Calculated properties

r2SCAN predicts that PrPd2Ga [Pnma] has a nearest neighbours (Pd–Ga) of 2.57 Å and a nearest neighbours (Pr–Pd) of 3.08 Å. r2SCAN+U predicts that CrGeWO6 [P4_2nm] has a nearest neighbours (Ge–O) of 1.89 Å, a nearest neighbours (W–O) of 1.94 Å and a nearest neighbours (Cr–O) of 1.97 Å. r2SCAN gives Fe7Si [I4/mmm] a nearest neighbours (Fe–Fe) of 2.44 Å and a nearest neighbours (Fe–Si) of 2.47 Å. r2SCAN+rVV10 gives C5H14AsNO4 [P2_1] a nearest neighbours (H–O) of 1.01 Å, a nearest neighbours (H–N) of 1.04 Å, a nearest neighbours (C–H) of 1.09 Å and a nearest neighbours (As–O) of 1.65 Å. r2SCAN predicts that Zr6CoSn2 [P-62m] has a nearest neighbours (Zr–Co) of 2.59 Å and a nearest neighbours (Zr–Sn) of 3.01 Å. r2SCAN+rVV10 predicts that C7H6Cl2OS [P212121] has a nearest neighbours (C–H) of 1.08 Å, a nearest neighbours (C–C) of 1.39 Å, a nearest neighbours (O–S) of 1.49 Å and a nearest neighbours (C–Cl) of 1.73 Å. r2SCAN+rVV10 predicts that Ba3BiAs [Cmmm] has a nearest neighbours (Ba–As) of 3.21 Å and a nearest neighbours (Ba–Bi) of 3.48 Å. r2SCAN gives IrCuSn4 [I4/mcm] a nearest neighbours (Ir–Cu) of 2.79 Å and a nearest neighbours (Ir–Sn) of 2.82 Å. r2SCAN gives MgIn6Ga8 [R-3] a nearest neighbours (Ga–Ga) of 2.58 Å, a nearest neighbours (Mg–Ga) of 2.81 Å and a nearest neighbours (In–Ga) of 2.99 Å. r2SCAN+rVV10 predicts that K4BiH [Cmcm] has a nearest neighbours (K–H) of 2.60 Å and a nearest neighbours (K–Bi) of 3.68 Å. r2SCAN gives RhCu8 [I4/mmm] a nearest neighbours (Cu–Cu) of 2.50 Å and a nearest neighbours (Rh–Cu) of 2.56 Å. r2SCAN gives Ca2Pd3Au4 [Fmmm] a nearest neighbours (Pd–Pd) of 2.67 Å, a nearest neighbours (Au–Au) of 2.74 Å and a nearest neighbours (Ca–Au) of 3.11 Å. r2SCAN+rVV10 predicts that MgHg3Te4 [Pmn21] has a nearest neighbours (Mg–Te) of 2.78 Å and a nearest neighbours (Hg–Te) of 2.82 Å. r2SCAN+rVV10 predicts that Ba2VSe4 [P2_1/m] has a nearest neighbours (V–Se) of 2.31 Å and a nearest neighbours (Ba–Se) of 3.24 Å. r2SCAN+rVV10 predicts that RbLiRhCl6 [C2] has a nearest neighbours (Rh–Cl) of 2.29 Å, a nearest neighbours (Li–Cl) of 2.41 Å and a nearest neighbours (Rb–Cl) of 3.20 Å. r2SCAN+rVV10 gives Y8As3Se4 [C2/m] a nearest neighbours (Y–As) of 2.82 Å and a nearest neighbours (Y–Se) of 2.86 Å. r2SCAN gives TiZnAl6 [P4/mmm] a nearest neighbours (Al–Al) of 2.80 Å, a nearest neighbours (Ti–Al) of 2.80 Å and a nearest neighbours (Zn–Al) of 2.81 Å. r2SCAN gives MgHfN2 [Pnma] a nearest neighbours (Hf–N) of 2.07 Å and a nearest neighbours (Mg–N) of 2.12 Å. r2SCAN+rVV10 predicts that Rb3Nd2HoTe6 [C2/m] has a nearest neighbours (Ho–Te) of 3.09 Å, a nearest neighbours (Nd–Te) of 3.18 Å and a nearest neighbours (Rb–Te) of 3.60 Å. r2SCAN predicts that Mg5MnAg6 [Immm] has a nearest neighbours (Mn–Ag) of 2.82 Å and a nearest neighbours (Mg–Ag) of 2.83 Å. r2SCAN gives CaFe5Si3 [Cmcm] a nearest neighbours (Fe–Si) of 2.31 Å and a nearest neighbours (Ca–Si) of 2.98 Å. r2SCAN gives RhIr2Pt6 [Fmmm] a nearest neighbours (Ir–Pt) of 2.73 Å and a nearest neighbours (Rh–Pt) of 2.73 Å. r2SCAN predicts that ThCu2Sn2 [P4/nmm] has a nearest neighbours (Cu–Sn) of 2.49 Å and a nearest neighbours (Th–Sn) of 3.35 Å. r2SCAN+U+rVV10 gives CuFe2Cl8 [C2/m] a nearest neighbours (Fe–Cl) of 2.14 Å and a nearest neighbours (Cu–Cl) of 2.29 Å.